When Ga4AlSb5 (space group Cm) (+1.6% biaxial strain in the (11-20) plane) is calculated with LAK, the calculated energy gap is 0.5 eV. Experiment gives Al0.2Ga0.8Sb (alloy, F-43m) a band gap of 0.94 eV (300 K, cast ingot, p-type 8.6e17 to 2.8e18 cm-3, optical).

We ran HSE12s on GaBN$_{2}$ (space group P$\bar{6}$m2) and found that its calculated energy gap is 2.7 eV.